Calculated properties

Q: What does r2SCAN meta-GGA give for Ti substituting for Ni in hexagonal perovskite barium nickelate (1 in 6)?
A: The calculated width of the largest electronic gap close to EF is 1.793 eV and the calculated energy gap between occupied and unoccupied states is 1.793 eV.

Task: estimate the HSE06 hybrid DFT result for Li6VSbO8 [P2].
Answer: volumetric mass density 3.965 g/cm3, average nearest-neighbour interatomic distance 1.927 angstrom, a-axis length 5.013 angstrom, length of lattice vector b 5.931 angstrom, c-axis length 5.104 angstrom and ∠(a, c) of the conventional cell 109.1 °

Task: estimate the r2SCAN+rVV10 result for a two-dimensional (2D) nanosheet of Hf2TaS3Te3 [Cm] (2 layers) (remark: doubtful).
Answer: WF 4.72 eV

Task: estimate the MEAM (force field) result for Co2Ni3 [R-3m].
Answer: compression modulus 215 GPa

Q: What does r2SCAN+rVV10 give for a neutral Pt-on-Te antisite (site 1 of 2) in Pt4SSe5Te2 [P1] (24-atom cell, from the pure elements)?
A: The E_f is 1.25 eV.

Q: What does r2SCAN meta-GGA give for Be substituting for Cr in chromium gallium carbide MAX phase [P63/mmc] (1 in 16) (remark: doubtful)?
A: The density of states N(E) averaged over approximately EF ± 0.4 eV is 0.546 states/eV per atom, the spin polarization near the Fermi level is 18.31 %, the net spin magnetization integrated over the cell is 10.53 Bohr magnetons and the largest local magnetic moment (spin contribution) is 1.984 Bohr magnetons.

Task: estimate the r2SCAN+SOC result for Ge13C [I-4m2].
Answer: density of states N(E) averaged over approximately EF ± 0.4 eV 0.071 states/eV per atom

Task: estimate the HSE06 hybrid DFT result for Ir substituting for Co (site 2 of 2) in Co4NiSi10 [I4/mmm] (6.25% Ir).
Answer: density of states N(E) averaged over approximately EF ± 0.4 eV 0.217 states/eV per atom